Q: What does r²SCAN+rVV10 give for the nonpolar orthorhombic Pbcn polymorph of ZrO2 at cation fractions of 12.5% Sc and 6.25% W (no applied stress, one SQS realization with cell contents Zr26Sc4W2O64)?
A: The mean Bader charge of Sc is 2.14 e, the mean Bader charge of Zr is 2.69 e, the mean Bader charge of W is 3.15 e and the mean Bader charge of O is -1.33 e.

Q: What does rev-vdW-DF2 give for an adlayer of chd on Ir(100) (1.19 nm² cell, chd: 1,3-cyclohexadiene)?
A: The work function (3.4 per nm²) is 4.06 eV and the mean Bader charge per adsorbate (3.4 per nm²) is -0.24 e.

Task: estimate the ωB97M-V//ωB97X-D3(BJ) result for RuH2(PF3)3 + N2O → RuH2(O)(PF3)3 + N2 (O transfer, gas phase) (remark: this method missed its lab check on activation energies; a far lower saddle may exist).
Answer: transition-state enthalpy at 298 K (relative to the separated reactants, triplet path, step 1 of 2) 172.9 kJ/mol

Q: What does HISS give for a complex of a H interstitial and the C self-interstitial in 4H-SiC (N↑ − N↓ equivalent to 1 μB at q = 0 and 0 μB at q = -1, higher-lying local minimum at q = -1) (remark: such values missed their lab check)?
A: The relaxation energy (charge 0, from the geometry of charge -1) is 0.40 eV, the Huang Rhys factor (charge 0, from the geometry of charge -1) is 4.5, the effective phonon energy (charge 0, along the 0/-1 configuration coordinate) is 81 meV, the relaxation energy (charge -1, from the geometry of charge 0) is 0.37 eV, the Huang Rhys factor (charge -1, from the geometry of charge 0) is 4.3 and the effective phonon energy (charge -1, along the 0/-1 configuration coordinate) is 81 meV.

Q: What does r²SCAN on r²SCAN+rVV10 geometries give for 2H-MoSe2 (P63/mmc) substitutionally doped with hafnium to 6.7×10²⁰ cm⁻³ (4.17% of the molybdenum sites) (bulk layered structure, periodically repeated neutral impurities, r2SCAN+rVV10 lattice of the pure host, spin-orbit coupling not included) (remark: the same calculation in HSE06 missed its lab check)?
A: The theoretical change in the band gap on doping (between the host-like band edges) is -0.060 eV.

Q: What does r²SCAN ΔSCF on r²SCAN+rVV10 geometries give for a C atom (bonded to H and 2 C, and to 2 Mo of the surface; one of 2 alike) of intact adsorbed Ru(acac)3 on pristine molybdenum (110) substrate (0.65 nm⁻² coverage) (remark: its lab check passed, but had no case like this; partly dissociated, with a bond stretched by over 18%; at best metastable, as a reacted form is lower)?
A: The core-level C 1s binding energy (from the Fermi level, calibrated to one measured line) is 284.35 eV.

Q: What does ωB97X-D3(BJ) give for the transition state of the gas-phase abstraction Ir(EtCp)(CO)2 + CH3 → Ir(cyclo[C(CHCH3)CHCHCHCH])(CO)2 + CH4 (via the spin-doublet route)?
A: The magnitude of the imaginary frequency is 1671 cm-1, the total Hirshfeld charge on the first reactant's atoms is 0.01 e and the net spin population on the first reactant's atoms is 0.46.

Q: What does r²SCAN with semicore states give for an O atom (bonded to 1 In, 1 Ga and 2 Zn at 1.96 to 2.12 Å) in amorphous multicomponent oxide with In, Ga and Zn cations in a mole ratio of 2:3:1 (quenched sample no. 3, free of defects) (remark: such values missed their lab check; a learned potential made the glass)?
A: The quadrupole coupling C_Q of ¹⁷O is -0.94 MHz.